Simulation summary

* PtRu3Ni2Si3 (space group Amm2): MACE-MPA-0 (machine-learned potential) heat of formation -0.5 eV/atom
* B8 Cr1 Fe1 (space group P2/m): r2SCAN (remark: doubtful: it includes the strain energy of another functional's geometry) heat of formation -0.2 eV/atom
* Nb1 P4 Ta1 V2 (space group Cm): SevenNet-l3i5 (machine-learned potential) heat of formation -0.8 eV/atom
* Br3 Cs1 Hf1 (space group P6₃/mmc): PBE (remark: doubtful: it includes the strain energy of another functional's geometry) heat of formation -1.4 eV/atom
* Cl6 Cs2 Ge1 Sn1 (space group P4/mmm): PET-OMat-S (machine-learned potential) heat of formation -1.6 eV/atom
* C3 Si2 Sn1 (space group Imm2): rSCAN (remark: doubtful: it includes the strain energy of another functional's geometry) heat of formation 0.1 eV/atom
* O4 Si1 W1 (space group I4₁md): RPBE (remark: doubtful: it includes the strain energy of another functional's geometry) heat of formation -1.8 eV/atom
* YMn2GeC (space group Cmcm): r2SCAN (remark: doubtful: it includes the strain energy of another functional's geometry) heat of formation -0.4 eV/atom
* Hf2ZrSTeSe4 (space group Cm): optB88-vdW (remark: doubtful: it includes the strain energy of another functional's geometry) heat of formation -1.4 eV/atom
* Li1 Na1 Nb2 O6 (space group R3): PBEsol (remark: doubtful: it includes the strain energy of another functional's geometry) heat of formation -2.6 eV/atom
* Cl1 Cs2 Hg1 I5 Pd1 (space group Fmm2): PW91 heat of formation -1.1 eV/atom
* In4BiP3 (space group I4mm): PBE heat of formation 0.1 eV/atom
* Al3 As2 P1 (space group Cc): SCAN (remark: doubtful: it includes the strain energy of another functional's geometry) heat of formation -0.7 eV/atom
* Zn6As2PBr3 (space group P1): LDA (remark: doubtful: it includes the strain energy of another functional's geometry) heat of formation -0.4 eV/atom
* Pt1 S2 Se2 Sn1 (space group Pm), atomically thin sheet, 1 layer thick: LDA (remark: doubtful: it includes the strain energy of another functional's geometry) heat of formation -0.4 eV/atom
* Pd1 S1 Te1 (space group Pca2₁): LDA (remark: doubtful: it includes the strain energy of another functional's geometry) heat of formation -0.3 eV/atom
* ordered Ge₀.₁Si₀.₉ (space group R3m): PBE (remark: doubtful: it includes the strain energy of another functional's geometry) heat of formation 0.0 eV/atom
* Ge1 Si1 Ti1 (space group F222): RPBE (remark: doubtful: it includes the strain energy of another functional's geometry) heat of formation -0.4 eV/atom
* Ga1 In2 N9 Sc6 (space group P-31m): PET-OMat-S+D3(BJ) (machine-learned potential) heat of formation -1.4 eV/atom
* Cu1 W1 (space group Cmme): SevenNet-l3i5 (machine-learned potential) heat of formation 0.2 eV/atom
* Hf1 Pd1 Si1 (space group Pnma): LDA (remark: doubtful: it includes the strain energy of another functional's geometry) heat of formation -1.0 eV/atom
* Au1 Ni2 Sn1 (space group Cmcm): PBE (remark: doubtful: it includes the strain energy of another functional's geometry) heat of formation 0.0 eV/atom
* Zr2Te3Se, sheet: PW91 (remark: doubtful: it includes the strain energy of another functional's geometry) heat of formation -1.0 eV/atom
* F7 Ge1 Tl3 (space group P4/mbm): r2SCAN heat of formation -2.3 eV/atom
* As1 Ga3 P1 Sb1 (space group P3m1): PET-MAD-S 1.6+D3(BJ) (machine-learned potential) heat of formation -0.3 eV/atom
* Ag2 Al5 Cu3 (space group C2/m): SevenNet-0 (machine-learned potential) heat of formation -0.1 eV/atom
* Ga1 In1 O3 (space group R-3): LDA (remark: doubtful: it includes the strain energy of another functional's geometry) heat of formation -2.0 eV/atom
* In2Ga3AlP6 (space group Cm): MACE-MPA-0 (machine-learned potential) heat of formation -0.4 eV/atom
* trirutile-type magnesium tantalate: SevenNet-l3i5 (machine-learned potential) heat of formation -2.9 eV/atom
* Al5 Ga1 N6 (space group P31m): SevenNet-l3i5 (machine-learned potential) heat of formation -1.3 eV/atom
* ordered MoS₁.₅Se₀.₅ (space group Pmn2₁): MACE-MPA-0 (machine-learned potential) (remark: doubtful: it includes the strain energy of another functional's geometry) heat of formation -0.8 eV/atom
* Bi3 Sb1 V6 (space group R3m): r2SCAN heat of formation 0.1 eV/atom